Relaxed structures from a DFT study of the gas-phase protolysis Ta(N(CH3)2)5 + CH3OH → Ta(N(CH3)2)4(CH3O) + HN(CH3)2

They can include metastable forms and fragments. Learned potentials proposed many of the starting structures.

A free molecule (9 C, 27 H, 4 N, 1 O and 1 Ta atoms, singlet), relaxed in ωB97X-D3(BJ):
42
pbc="F F F"
Ta 0.183 -0.185 0.024
C -0.728 2.551 -1.011
H -0.684 2.781 -2.093
H 0.265 2.755 -0.587
H -1.452 3.255 -0.557
N -1.113 1.166 -0.786
C -2.407 0.912 -1.39
H -3.207 1.512 -0.913
H -2.671 -0.15 -1.312
H -2.405 1.18 -2.465
C -2.544 -0.999 1.189
H -3.474 -1.181 0.616
H -2.515 0.07 1.446
H -2.618 -1.575 2.132
N -1.365 -1.373 0.438
C -1.371 -2.763 0.021
H -2.207 -2.974 -0.675
H -0.43 -3.016 -0.49
H -1.478 -3.446 0.886
C -0.078 2.108 2.075
H -1.129 1.974 1.785
H 0 1.969 3.17
H 0.203 3.156 1.854
N 0.771 1.167 1.371
C 2.177 1.355 1.689
H 2.791 0.591 1.192
H 2.533 2.351 1.362
H 2.356 1.28 2.779
C 2.534 -1.036 -1.799
H 2.867 -1.418 -0.828
H 2.486 -1.886 -2.507
H 3.291 -0.329 -2.188
N 1.235 -0.386 -1.682
C 0.817 0.102 -2.988
H 1.528 0.854 -3.382
H 0.78 -0.726 -3.723
H -0.177 0.56 -2.942
C 1.45 -2.058 2.095
H 2.23 -2.837 2.165
H 1.666 -1.285 2.857
H 0.478 -2.518 2.359
O 1.413 -1.507 0.812

The products' complex (11 C, 34 H, 5 N, 1 O and 1 Ta atoms, singlet), relaxed in ωB97X-D3(BJ):
52
pbc="F F F"
Ta -0.03 -0.183 0.067
C -0.301 2.796 -0.885
H 0.577 2.888 -0.232
H -1.076 3.481 -0.488
H -0.031 3.17 -1.893
N -0.773 1.431 -0.919
C -2.045 1.344 -1.614
H -1.984 1.764 -2.637
H -2.38 0.303 -1.701
H -2.834 1.907 -1.075
C -0.047 -0.773 -3.062
H 0.79 -1.026 -3.745
H -0.95 -1.262 -3.485
H -0.2 0.313 -3.099
N 0.223 -1.213 -1.708
C 0.601 -2.615 -1.725
H -0.2 -3.252 -2.152
H 0.818 -2.978 -0.713
H 1.505 -2.783 -2.346
C -2.303 -1.283 1.817
H -3.34 -0.893 1.792
H -2.356 -2.329 2.176
H -1.729 -0.698 2.544
N -1.689 -1.219 0.498
C -2.436 -2.063 -0.421
H -2.031 -1.994 -1.436
H -2.409 -3.124 -0.107
H -3.501 -1.759 -0.449
C 0.68 0.745 3.028
H 1.145 1.699 3.349
H 0.05 0.404 3.877
H 1.477 0.007 2.884
N -0.101 0.916 1.819
C -1.123 1.918 2.068
H -1.797 2.017 1.208
H -0.684 2.913 2.287
H -1.743 1.645 2.946
C 2.9 1.427 0.598
H 3.964 1.591 0.35
H 2.409 2.405 0.707
H 2.831 0.9 1.555
N 2.22 0.64 -0.438
C 2.506 1.154 -1.781
H 3.594 1.219 -1.965
H 2.077 2.158 -1.894
H 2.052 0.494 -2.527
C 1.01 -2.408 1.886
H 0.321 -3.151 1.444
H 0.54 -2.042 2.816
H 1.945 -2.929 2.162
O 1.284 -1.361 0.993
H 2.573 -0.312 -0.375

The reactants' complex (11 C, 34 H, 5 N, 1 O and 1 Ta atoms, singlet), relaxed in ωB97X-D3(BJ):
52
pbc="F F F"
Ta 0.149 0.065 -0.043
C 1.085 -2.874 0.533
H 1.806 -3.513 -0.015
H 0.084 -3.086 0.135
H 1.102 -3.2 1.594
N 1.413 -1.476 0.384
C 2.811 -1.234 0.68
H 3.093 -1.606 1.685
H 3.471 -1.741 -0.052
H 3.043 -0.161 0.652
C 0.975 0.095 3.019
H 0.289 0.18 3.888
H 1.106 -0.97 2.788
H 1.953 0.497 3.357
N 0.466 0.811 1.864
C 0.202 2.194 2.216
H -0.547 2.286 3.029
H -0.17 2.753 1.346
H 1.121 2.699 2.576
C 0.304 -1.866 -2.436
H 1.332 -1.84 -2.052
H -0.045 -2.919 -2.424
H 0.325 -1.55 -3.498
N -0.564 -1.001 -1.652
C -1.901 -1.035 -2.21
H -2.285 -2.074 -2.283
H -1.924 -0.62 -3.238
H -2.597 -0.456 -1.593
C -1.81 2.016 -1.29
H -2.833 1.868 -1.692
H -1.107 1.767 -2.095
H -1.7 3.098 -1.07
N -1.566 1.209 -0.109
C -2.584 1.458 0.88
H -2.348 0.973 1.838
H -3.588 1.109 0.556
H -2.686 2.541 1.096
C 2.348 2.169 -0.394
H 3.379 1.965 -0.743
H 2.33 2.058 0.696
H 2.119 3.224 -0.641
N 1.402 1.263 -1.024
C 1.503 1.355 -2.471
H 2.512 1.058 -2.82
H 1.328 2.392 -2.815
H 0.767 0.704 -2.957
C -2.491 -1.983 0.933
H -2.892 -2.592 1.76
H -3.241 -1.248 0.607
H -2.245 -2.637 0.088
O -1.277 -1.348 1.327
H -1.415 -0.776 2.092
